Computed values

| Compound | Method | Remark | Result | experiment |
|---|---|---|---|---|
| TiO<sub>2</sub>(101) [I4<sub>1</sub>/amd] with a tetragonal IrO<sub>2</sub>(100) overlayer | r²SCAN+rVV10 with HSE06 band edges | this method failed a lab check: a barrier's change between two metals on one substrate | electron Schottky barrier 0.723 eV; hole Schottky barrier 2.87 eV | - |
| trigonal GaPO<sub>4</sub>(0001) with a tetragonal Mo<sub>3</sub>B<sub>2</sub>(110) overlayer | r²SCAN+rVV10 with HSE06 band edges | this method failed a lab check: a barrier's change between two metals on one substrate | electron Schottky barrier 2.26 eV; hole Schottky barrier 4.45 eV | - |
| Fm-3m Ag(111) on Fddd Sc2S3(001) | r²SCAN+rVV10 with HSE06 band edges | this method failed a lab check: a barrier's change between two metals on one substrate | electron Schottky barrier 0.236 eV; hole Schottky barrier 1.70 eV | - |
| cubic KH(100) with a cubic Rh(100) overlayer | r²SCAN+rVV10 with HSE06 band edges | this method failed a lab check: a barrier's change between two metals on one substrate | electron Schottky barrier 0.331 eV; hole Schottky barrier 4.18 eV | - |
| ZrN/SiGe(001) interface | r²SCAN with HSE06 band edges | this method failed a lab check: a barrier's change between two nitrides or other such compounds on Si or Ge | electron Schottky barrier 0.688 eV; hole Schottky barrier 0.346 eV | - |
| orthorhombic GeSe(100) with a cubic Ag(111) overlayer | r²SCAN+rVV10 with HSE06 band edges | this method failed a lab check: a barrier's change between two metals on one substrate | electron Schottky barrier 0.652 eV; hole Schottky barrier 0.680 eV | - |
| hexagonal YCuO<sub>2</sub>(10-10) with a W(110) [Im-3m] overlayer | r²SCAN+rVV10 with HSE06 band edges | this method failed a lab check: a barrier's change between two metals on one substrate | electron Schottky barrier 1.59 eV; hole Schottky barrier 2.34 eV | - |
| tetragonal ZnCN<sub>2</sub>(110) with a cubic Co<sub>2</sub>MnSi(110) overlayer | r²SCAN+rVV10 with HSE06 band edges | this method failed a lab check: a barrier's change between two metals on one substrate | electron Schottky barrier 2.78 eV; hole Schottky barrier 2.14 eV | - |
| Fm-3m Ag(110) on Fddd Sc2Te3(001) | r²SCAN+rVV10 with HSE06 band edges | this method failed a lab check: a barrier's change between two metals on one substrate | electron Schottky barrier 0.141 eV; hole Schottky barrier 0.187 eV | - |
| P-6m2 MoP(10-11) on P-3m1 TiS2(0001) | r²SCAN+rVV10 with HSE06 band edges | this method failed a lab check: a barrier's change between two metals on one substrate | electron Schottky barrier 0.237 eV; hole Schottky barrier 0.377 eV | - |
| orthorhombic YFeO<sub>3</sub>(110) with a tetragonal Ir<sub>3</sub>Si(101) overlayer | r²SCAN+rVV10 with HSE06 band edges | this method failed a lab check: a barrier's change between two metals on one substrate | electron Schottky barrier 1.35 eV; hole Schottky barrier 2.28 eV | - |
| monoclinic BiO<sub>2</sub>(111) with a cubic Au(111) overlayer, coincidence cell 2 | r²SCAN+rVV10 with HSE06 band edges | this method failed a lab check: a barrier's change between two metals on one substrate | electron Schottky barrier 0.232 eV; hole Schottky barrier 2.08 eV | - |
| tetragonal LiOH(001) with an orthorhombic Ni<sub>2</sub>Si(001) overlayer | r²SCAN+rVV10 with HSE06 band edges | this method failed a lab check: a barrier's change between two metals on one substrate | electron Schottky barrier 2.12 eV; hole Schottky barrier 4.07 eV | - |
| hexagonal PrBr<sub>3</sub>(10-10) with a cubic K(110) overlayer | r²SCAN+rVV10 with HSE06 band edges | this method failed a lab check: a barrier's change between two metals on one substrate; 4f levels left out | electron Schottky barrier 0.191 eV; hole Schottky barrier 4.12 eV | - |
| Ru on Ga2AsP(110) | r²SCAN with HSE06 band edges | this method failed a lab check: a barrier's change between two contacts on one III–V crystal; this method failed a lab check: a barrier's change between two nitrides or other such compounds on Si or Ge | electron Schottky barrier 0.886 eV; hole Schottky barrier 0.921 eV | - |
| Rh on GaAs(001) | r²SCAN with HSE06 band edges | this method failed a lab check: a barrier's change between two contacts on one III–V crystal; this method failed a lab check: a barrier's change between two nitrides or other such compounds on Si or Ge | electron Schottky barrier 0.687 eV; hole Schottky barrier 0.539 eV | Rh on GaAs: Schottky barrier for electrons = 0.9 eV ((100) face, n-type, air-exposed surface, interfacial reaction likely) |
| monoclinic La<sub>2</sub>SiO<sub>5</sub>(100) with a hexagonal Ti(0001) overlayer | r²SCAN+rVV10 with HSE06 band edges | this method failed a lab check: a barrier's change between two metals on one substrate | electron Schottky barrier 1.48 eV; hole Schottky barrier 4.76 eV | - |
| GeS monolayer on a Sb(01-12) electrode | r²SCAN+rVV10 with HSE06 band edges | this method failed a lab check: a barrier's change between two contacts, against spectra | electron Schottky barrier 1.03 eV; hole Schottky barrier 1.37 eV | - |
| orthorhombic Sr<sub>3</sub>Sn<sub>2</sub>O<sub>7</sub>(100) with a tetragonal W<sub>2</sub>B(001) overlayer | r²SCAN+rVV10 with HSE06 band edges | this method failed a lab check: a barrier's change between two metals on one substrate | electron Schottky barrier -0.0394 eV; hole Schottky barrier 4.17 eV | - |
| orthorhombic CaTiO<sub>3</sub>(010) with a cubic Al(100) overlayer | r²SCAN+rVV10 with HSE06 band edges | this method failed a lab check: a barrier's change between two metals on one substrate | electron Schottky barrier 0.235 eV; hole Schottky barrier 3.69 eV | - |
| HfO<sub>2</sub>(110) (polar orthorhombic hafnia structure)/Ru(0001) interface | r²SCAN+rVV10 with HSE06 band edges | - | electron Schottky barrier 2.91 eV | - |
| rhombohedral LaCuO<sub>2</sub>(01-12) with a cubic Ti<sub>3</sub>AlC(100) overlayer | r²SCAN+rVV10 with HSE06 band edges | this method failed a lab check: a barrier's change between two metals on one substrate | electron Schottky barrier 1.46 eV; hole Schottky barrier 2.35 eV | - |
| KCl(001) (rock salt type)/Rh(001) interface | r²SCAN+rVV10 with HSE06 band edges | - | electron Schottky barrier 2.40 eV | - |
| Pd<sub>2</sub>Si/GaSb(110) interface | r²SCAN with HSE06 band edges | this method failed a lab check: a barrier's change between two contacts on one III–V crystal; this method failed a lab check: a barrier's change between two nitrides or other such compounds on Si or Ge | electron Schottky barrier 0.347 eV; hole Schottky barrier 0.190 eV | - |
| orthorhombic BaCu<sub>2</sub>Se<sub>2</sub>(001) with a hexagonal Re(0001) overlayer | r²SCAN+rVV10 with HSE06 band edges | this method failed a lab check: a barrier's change between two metals on one substrate | electron Schottky barrier 1.14 eV; hole Schottky barrier 0.547 eV | - |
| cubic SrZrO<sub>3</sub>(110) with an orthorhombic YSi(010) overlayer | r²SCAN+rVV10 with HSE06 band edges | this method failed a lab check: a barrier's change between two metals on one substrate | electron Schottky barrier 0.612 eV; hole Schottky barrier 4.24 eV | - |
| TiO<sub>2</sub>(110) (brookite structure)/Rh(001) interface | r²SCAN+rVV10 with HSE06 band edges | - | electron Schottky barrier 0.532 eV | Rh on TiO2 (rutile): Schottky barrier for electrons = 0.6 eV (n-type, in air) |
| P213 PdGa(100) on Pca21 ZrO2(110), fit 2 | r²SCAN+rVV10 with HSE06 band edges | this method failed a lab check: a barrier's change between two metals on one substrate | electron Schottky barrier 1.94 eV; hole Schottky barrier 3.56 eV | - |
| Ta<sub>2</sub>O<sub>5</sub>(100) (B-type pentoxide type)/Pd(111) interface | r²SCAN+rVV10 with HSE06 band edges | - | electron Schottky barrier 1.18 eV | - |
| Lu/InGaAs<sub>2</sub>(110) interface | r²SCAN with HSE06 band edges | this method failed a lab check: a barrier's change between two contacts on one III–V crystal; this method failed a lab check: a barrier's change between two nitrides or other such compounds on Si or Ge | electron Schottky barrier -0.143 eV; hole Schottky barrier 0.662 eV | - |
| Cr/AlAs(001) interface | r²SCAN with HSE06 band edges | this method failed a lab check: a barrier's change between two contacts on one III–V crystal; this method failed a lab check: a barrier's change between two nitrides or other such compounds on Si or Ge | electron Schottky barrier 0.800 eV; hole Schottky barrier 1.19 eV | - |
| Im-3m Ta(100) on C2/c BiVO4(010) | r²SCAN+rVV10 with HSE06 band edges | this method failed a lab check: a barrier's change between two metals on one substrate | electron Schottky barrier 0.591 eV; hole Schottky barrier 2.55 eV | - |